DFT results

## LaF3(0001) facet, reaction La* + 3 F* + H(Me2amd)(g) → La vacancy + LaF2(Me2amd)(g) + HF(g) (Me2amd = N,N'-dimethylacetamidinate) at a top La atom (originally bonded to 9 F), 1.33 nm² surface cell
ωB97M-V//r2SCAN+rVV10 results
remark: r2SCAN+rVV10 missed its lab check on which materials etch
ΔE_rxn per atom removed (overall reaction): 6.85 eV

## diamond-cubic Ge (space group Fd-3m, no. 227), Pt interstitial defect, best-case growth conditions for incorporation, μ_Pt = -1.02 eV with the elemental standard state as zero
r2SCAN with HSE06 band edges results
remark: an unsure finite-size correction; a lower state may be missing; not checked against measurements
formation energy in the 0 charge state with the Fermi level at the valence band maximum: 2.72 eV
ΔH_f (E_F = E_VBM + E_g/2): 2.72 eV